Simulation summary

Within r2SCAN, one extra Ga atom in cobalt disilicide (CoSi2) (No. 225) (kick-out configuration on an Co site) (remark: not checked against measurements; probably only metastable against splitting into two defects) is found to have a relative formation energy of Ga (most stable site = 0) under extreme Co-rich conditions, at which a native defect forms at no energy cost of 1.24 eV, a relative formation energy of Ga (most stable site = 0) under extreme Si-rich conditions, at which a native defect forms at no energy cost of 1.15 eV and a relative formation energy of Ga (most stable site = 0) at chemical potentials midway between the two limits of 1.01 eV.